Si3GeSn2 (space group P3m1), -2.25% biaxial strain in the (0001) plane, other dimensions held
functional: PBEsol+SOC
near-Fermi-level density of states (DOS, window half-width ≈ 0.2 eV): 0.051 states/eV per atom

TaPtCu4 (space group F-43m)
functional: MS1
near-Fermi-level density of states (DOS, window half-width ≈ 0.2 eV): 0.518 states/eV per atom